Calculations on Sn–N bond scission in SnF$_3$-NHSn(OH)$_3$ (oxidized Sn nitride surface cluster) by aqueous H$_2$O$_2$ with retention of the O–O bond (plus 3 explicit H2O, etchant conc. 1 M, route beginning with attachment of the incoming group to the metal) with ωB97M-V/SMD//B3LYP-D4 (remark: this method missed its lab check; includes the metal's uptake of water; the metal may hold too few waters; forms with a further bridge, which can be much lower, were left out) yield a ΔG of the reactant complex vs. separated reactants (25 °C) of -161.1 kJ/mol, a G(TS1) − G(separated reactants) for Sn–O formation at 25 °C of -122.7 kJ/mol, a G(first intermediate) − G(separated reactants) at 25 °C (intermediate with the bond intact and a new non-water group on the metal) of -163.6 kJ/mol, a ΔG(separated reactants → TS2) at 25 °C (H transfer) of -145.3 kJ/mol, a ΔG(separated reactants → Int2) at 25 °C, with the bond still intact and a new ligand other than water on the metal of -162.2 kJ/mol and a Gibbs free energy of TS3 (Sn-N bond cleavage) relative to the separated reactants at 25 °C of -81.8 kJ/mol. With LC-ωPBE-D3(BJ)/SMD//B3LYP-D4, we obtain for N(CH$_3$)$_4$⁺-assisted Si–Ge cleavage by aqueous OH⁻ in the Si(GeH$_3$)$_3$-GeH$_3$ model of SiGe (microsolvated by 3 additional H2O, c(preassociated etchant) = 1 mol/L, associative path) (remark: this method missed its lab check) a ΔG of the reactant complex vs. separated reactants (25 °C) of 24.2 kJ/mol, a G(TS1) − G(separated reactants) for Si–O formation at 25 °C of 50.7 kJ/mol, a free energy of intermediate 1 (adduct) at 25 °C with respect to the separated reactants of 46.1 kJ/mol, a Gibbs free energy of the second intermediate (bond cleaved, new group on the central atom) relative to the separated reactants at 25 °C of 40.6 kJ/mol, a Gibbs energy ΔG of transition state 3 (hydrogen transfer step) with respect to infinitely separated reactants at 25 °C of 42.7 kJ/mol and a free energy of the product complex with respect to the isolated reactants at 25 °C of -34.1 kJ/mol. With r2SCAN-D4/SMD//B3LYP-D4, we obtain for OH⁻-mediated Ta–O bond scission in the Ta$_2$O$_5$ model cluster TaO(OH)$_2$-OTaO(OH)$_2$ in water (3 additional explicit water molecules, 1 M etchant, hydrolysis) (remark: this method missed its lab check; includes the metal's uptake of water; the metal may hold too few waters; forms with a further bridge, which can be much lower, were left out) a ΔG of the reactant complex vs. separated reactants (25 °C) of -135.0 kJ/mol, a free energy barrier to Ta–O bond breaking measured from the isolated reactants at 25 °C of -85.1 kJ/mol and a free energy of the product complex with respect to the isolated reactants at 25 °C of -91.9 kJ/mol. With LC-ωPBE-D3(BJ)/SMD//B3LYP-D4, we obtain for the HF-mediated oxidation of the Si-Si linkage of cluster SiH(SiH$_3$)(OH)-SiH$_3$ (silicon model) by peracetic acid in H2O (stepwise oxidation mechanism, with 3 additional explicit waters, etchant as a preformed complex at 1 M) (remark: this method missed its lab check) a ΔG of the reactant complex vs. separated reactants (25 °C) of 13.7 kJ/mol, a Gibbs free energy of the first transition state (Si-O bond formation and H transfer) relative to the separated reactants at 25 °C of 53.4 kJ/mol, a Gibbs energy of the addition intermediate at 25 °C measured from the isolated reactants of 50.5 kJ/mol, a G$_{rel}$ of TS2 (Si–O formation + Si–Si scission + O–O scission + H transfer, 25 °C, zero at isolated reactants) of 93.3 kJ/mol and a free energy of the product complex with respect to the isolated reactants at 25 °C of -508.7 kJ/mol.